First-principles data

Compound	Space group	Method	Electronic permittivity by independent particles on HSE06's bands	Absorption coefficient at 193 nm on HSE06's bands [per μm]
Cu3 S3 Sc1	R3̄	HSE06 with independent particles	8.03	69.14